orthorhombic TiFeSi (titanium iron silicide) (space group Pnma, No. 62), (010) surface, d_slab = 7.7 Å; PBEsol+SOC; surface energy: 2.90 J/m2
HfZrAg (space group I4mm), (100) surface, 4.8 Å film; DFT (r2SCAN); surface energy: 1.91 J/m2
monoclinic intermetallic W6Ag (space group C2/m, No. 12), (001) surface, d_slab = 10.5 Å; DFT (r2SCAN); surface energy: 4.33 J/m2
Ta2NbMo8 (space group C2/m), (001) surface, 13.7 Å film; PET-OMat-S (machine-learned potential); surface energy: 3.12 J/m2
cubic intermetallic RhCoAl2 (space group Fm-3m, No. 225), (110) surface, d_slab = 4.1 Å; SevenNet-l3i5 (machine-learned potential); surface energy: 1.72 J/m2
KTaO3 (space group R-3), (10-11) surface, 13.6 Å film; vdW-DF-C09 (remark: doubtful: it includes the strain energy of another functional's geometry); surface energy: 0.75 J/m2
tetragonal YNbO4 (space group I41/a), (001) surface, 5.4 Å film; hybrid DFT (HSE06); surface energy: 0.82 J/m2
tetragonal intermetallic RhNi3Al4 (space group P4/mmm, No. 123), (110) surface, d_slab = 4.1 Å; r²SCAN+rVV10; surface energy: 2.10 J/m2
orthorhombic MnBiO4 (manganese bismuth oxide) (space group Cmmm, No. 65), (010) surface, d_slab = 10.1 Å; PET-OMat-S (machine-learned potential); surface energy: 0.70 J/m2
Cs2PbSbH (space group P21/m), (010) surface, 9.3 Å film; DFT-PBEsol; surface energy: 0.32 J/m2
Pd5Ni (space group R32), (10-10) surface, 4.0 Å film; DFT (r2SCAN); surface energy: 1.70 J/m2
rhombohedral intermetallic MgHf2Pt4Zn (space group R-3m, No. 166), (10-10) surface, d_slab = 5.2 Å; hybrid DFT (HSE06) (remark: doubtful: it includes the strain energy of another functional's geometry); surface energy: 1.39 J/m2